DFT results

Compound; System; Method; Result
initial complex formed between AlH(CH3)2 and H2O2 in the gas phase before protolytic cleavage to Al(CH3)2(OOH) and H2; 2S+1 = 1; ωB97X-D3(BJ); "Al-H bond length (bond that breaks during the reaction) 1.63 Å; Mayer bond order for the aluminum–hydrogen bond that undergoes cleavage in the reaction 0.84; H-O bond length (bond that breaks during the reaction) 0.99 Å; Mayer bond order for the hydrogen–oxygen bond that undergoes cleavage in the reaction 0.89; Al–O separation for the bond created by the reaction 2.05 Å; Mayer bond order (MBO) of the Al–O bond created during the reaction 0.45"
the gas-phase ligand exchange MoH2Cp2 + AlCl3 → MoHCp2Cl + AlHCl2; -; ωB97X-D3(BJ); "newly formed Al–H bond distance in product 2 1.56 Å; MBO of the newly formed Al–H bond in product 2 0.96; Hirshfeld charge at the Al center of the second product 0.54 e"
bimolecular gas-phase exchange AlF3 + BH3 → AlHF2 + BH2F; -; ωB97X-D3(BJ); "length of the new aluminum–hydrogen bond in the first reaction product 1.56 Å; Mayer bond order of the first product's new aluminum–hydrogen bond 0.97; first product's Hirshfeld charge on aluminum 0.72 e; newly formed B–F bond distance in product 2 1.32 Å; MBO of the newly formed B–F bond in product 2 1.21; Hirshfeld charge at the B center of the second product 0.26 e"